Calculated properties

vdW-DF2 predicts that Zn on the Si site (Zn_Si) (site 2 of 3) in Ir₃La₂Si₄Ti (space group C222) (1 out of 12) has a density of states within about 0.4 eV of the Fermi level of 0.723 states/eV per atom.
r²SCAN gives the (110) surface plane of Cu₂InMn (space group Fm-3m) (4.3 Å thick film) a magnetic moment of 1.12 μB per atom.